| formula | symmetry | functional | remark | result |
|---|---|---|---|---|
| Nb2NiSi2 (niobium nickel silicide) | C2/m | HSE | - | Debye temperature ΘD from the average sound velocity 603.3 K |
| SrYCuS3 | P21/m | GGA-PBEsol | - | Debye temperature ΘD from the average sound velocity 341.7 K |
| La3PSe2 | Immm | GGA-PBEsol | - | Debye temperature ΘD from the average sound velocity 284.5 K |
| Sc4Ga2AlBN8 | P1 | PET-MAD-S 1.6 (machine-learned potential) | - | Debye temperature ΘD from the average sound velocity 666.3 K |
| Mn-Pt-Zn compound MnPt4Zn3 | Pmmm | PET-OMat-S (machine-learned potential) | - | Debye temperature ΘD from the average sound velocity 284.5 K |
| La-Pt-Pd compound LaPtPd4 | Cmmm | r²SCAN | - | Debye temperature ΘD from the average sound velocity 276.9 K |
| La2Pd2Zn | C2/m | r²SCAN | - | Debye temperature ΘD from the average sound velocity 187.9 K |
| Sr2Au3Ag | Cm | GGA-PBEsol | - | Debye temperature ΘD from the average sound velocity 170.2 K |
| yttrium monosilicide (YSi) | P21/m | HSE | - | Debye temperature ΘD from the average sound velocity 476.0 K |
| Cu2InAlS4 (copper indium aluminum sulfide) | I-42m | GGA-PBEsol | - | Debye temperature ΘD from the average sound velocity 331.2 K |
| ScNi3PtAu | R3m | r²SCAN | - | Debye temperature ΘD from the average sound velocity 354.9 K |
| Ba2Hf2ZrO8 (barium hafnium zirconium oxide) | C2/m | GGA-PBEsol | - | Debye temperature ΘD from the average sound velocity 331.1 K; highest Gamma-point phonon wavenumber of the calculated cell 643.5 cm-1 |
| SnGe2N4 | Fd-3m | GGA-PBEsol | - | Debye temperature ΘD from the average sound velocity 629.6 K |
| Cu2Pd8Pt | C2/m | MACE-MPA-0 (machine-learned potential) | - | Debye temperature ΘD from the average sound velocity 287.0 K |
| Au3TaSeS3 | R3m | HSE | - | Debye temperature ΘD from the average sound velocity 176.3 K |
| TiTaNi2Al2Si2 | Pmm2 | r²SCAN | - | Debye temperature ΘD from the average sound velocity 453.9 K |
| Ag-Cu compound AgCu9 | C2/m | GGA-PBEsol | - | Debye temperature ΘD from the average sound velocity 352.2 K |
| Sr2HfTe4 (strontium hafnium telluride) | Pbam | GGA-PBEsol | - | Debye temperature ΘD from the average sound velocity 179.4 K |
| ZnPb3Se4 (zinc lead selenide) | Pm-3m | HSE | - | Debye temperature ΘD from the average sound velocity 214.2 K |
| Pd-Au-Mg compound Pd3Au2Mg | Cmmm | EAM (force field) | doubtful: it relaxed to a cell whose proportions differ from the given one's by over 8% | Debye temperature ΘD from the average sound velocity 215.3 K |
| Ti-Nb-In compound Ti2NbIn | P4/mmm | GGA-PBEsol | - | Debye temperature ΘD from the average sound velocity 353.8 K |
| Ti2NbB4 (titanium niobium boride) | Immm | GGA-PBEsol | - | Debye temperature ΘD from the average sound velocity 966.9 K |
| AgZnGaS3 | Cm | GGA-PBEsol | - | Debye temperature ΘD from the average sound velocity 292.3 K |
| Ba3LaS4 (barium lanthanum sulfide) | P2/c | GGA-PBEsol | - | Debye temperature ΘD from the average sound velocity 269.7 K |
| Pd3Se4 (palladium selenide) | C2/m | GGA-PBEsol | - | Debye temperature ΘD from the average sound velocity 228.5 K |
| Ta-Mo-Mn compound Ta2MoMn | P4/mmm | GGA-PBEsol | - | Debye temperature ΘD from the average sound velocity 347.5 K |
| La-Y-Bi compound La3YBi4 | Cmmm | PET-OMat-S (machine-learned potential) | - | Debye temperature ΘD from the average sound velocity 172.7 K |
| Zr5TiZn6 | Cmmm | GGA-PBEsol | - | Debye temperature ΘD from the average sound velocity 339.9 K |
| Au-Ag-In compound Au3Ag2In2 | P-1 | GGA-PBEsol | doubtful: it relaxed to a cell whose proportions differ from the given one's by over 8% | Debye temperature ΘD from the average sound velocity 148.3 K |
| MgCu3O4 (magnesium copper oxide) | Pm-3m | MACE-MPA-0 (machine-learned potential) | - | Debye temperature ΘD from the average sound velocity 427.1 K |
| Ti2TaP (titanium tantalum phosphide) | Cmcm | GGA-PBEsol | - | Debye temperature ΘD from the average sound velocity 453.2 K |
| Ti4SiC2 | Cmcm | PET-OMAD-S (machine-learned potential) | - | Debye temperature ΘD from the average sound velocity 688.6 K |